1. Ta on a BeTe(110) substrate: r²SCAN with HSE06 band edges (remark: this method failed a lab check: a barrier's change between two contacts on one III–V crystal; this method failed a lab check: a barrier's change between two nitrides or other such compounds on Si or Ge) Schottky barrier Φn 1.13 eV, Schottky barrier Φp 1.28 eV
2. Lu on a ZnS(110) substrate: r²SCAN with HSE06 band edges (remark: this method failed a lab check: a barrier's change between two contacts on one III–V crystal; this method failed a lab check: a barrier's change between two nitrides or other such compounds on Si or Ge) Schottky barrier Φn 0.556 eV, Schottky barrier Φp 2.80 eV